DFT results

TiAgNaRb2Te4 (space group C222) was studied in PBEsol, where its formation energy equals -0.8 eV per atom.

Within HSE06, RhSbO4 (space group Cmmm) (remark: doubtful) is found to have a calculated band gap of 1.3 eV.